Task: estimate the PBEsol on HSE06 geometries result for copper at an interstitial site (Cu_i) in α-Al2O3 (R-3c, no. 167) (charge +2, spin 1/2, about Ci symmetry, nucleus: Al with 6 O at 1.82 to 2.07 Å, 3.7 Å from the atom with the most spin, mean of 4 alike) (remark: the isotropic part lacks core polarization).
Answer: isotropic component of the aluminum-27 hyperfine interaction 2.90 MHz and axial hyperfine coupling constant b of ²⁷Al with A∥ = a + 2b 0.85 MHz